1. Ru(PF2)2 on Ru(0001): rev-vdW-DF2 net Bader charge on the adsorbate -0.24 e, work function change on adsorption (one adsorbate per 1.02 nm²) 0.19 eV, highest harmonic wavenumber of the adsorbate 753 cm-1
2. adsorbed CH2CH2OH on Mo(110) with preadsorbed F at 10.7 atoms/nm², lateral cell area: 1.12 nm²: rev-vdW-DF2 (remark: the layer has a lower arrangement that the search missed) net Bader charge on the adsorbate -0.26 e, work function change on adsorption -0.42 eV, highest harmonic wavenumber of the adsorbate 3422 cm-1